Calculated properties

o-Hf0.5Zr0.5O2 (Pca2_1) anion-codoped with N (3.12% of the anion sites) and F (3.12% of the anion sites), stress-free, one quasi-random Hf16Zr16O60N2F2 cell, single domain, axis 1 the long one and 3 along the polarization as counted from fluorite
functional: DFT-LDA
remark: not checked against measurements
C44: 88 GPa
C55: 94 GPa
C66: 131 GPa

Hf0.5Zr0.5O2:Tm (Pca2₁, 12.5% cation-site substitution, 3.12% of O sites vacant for charge balance), stress-free, one quasi-random Hf14Zr14Tm4O62 cell, single domain, axis 1 the long one and 3 along the polarization as counted from fluorite
functional: HSE06 hybrid DFT
remark: not checked against measurements
C44: 75 GPa
C55: 58 GPa
C66: 97 GPa

polar orthorhombic (Pca21) ZrO2 with Y on 12.5% of the cation sites and compensating vacancies on 3.12% of the O sites, (001) film at 0% biaxial strain, one quasi-random Zr28Y4O62 cell, single domain, axis 1 the long one and 3 along the polarization as counted from fluorite
functional: r²SCAN+rVV10
remark: not checked against measurements; a more distorted form of the stress-free polar phase is lower
C44: 71 GPa
C55: 68 GPa
C66: 99 GPa

polar orthorhombic (Pca21) Hf0.5Zr0.5O2 with Sr on 3.12% of the cation sites and W on 3.12% of the cation sites, stress-free, one quasi-random Hf15Zr15SrWO64 cell, single domain, axis 1 the long one and 3 along the polarization as counted from fluorite
functional: HSE06 hybrid DFT
remark: not checked against measurements
C44: 89 GPa
C55: 74 GPa
C66: 118 GPa

polar orthorhombic (Pca21) ZrO2 with Zn on 6.25% of the cation sites and W on 6.25% of the cation sites, stress-free, one quasi-random Zr28Zn2W2O64 cell, single domain, axis 1 the long one and 3 along the polarization as counted from fluorite
functional: DFT-LDA
remark: not checked against measurements
C44: 78 GPa
C55: 82 GPa
C66: 106 GPa

Se-for-anion substituted Pca21 Hf0.5Zr0.5O2, 1.56% of the anion sites, stress-free, one quasi-random Hf16Zr16O63Se cell, single domain, axis 1 the long one and 3 along the polarization as counted from fluorite
functional: r2SCAN meta-GGA
remark: not checked against measurements
C44: 85 GPa
C55: 85 GPa
C66: 116 GPa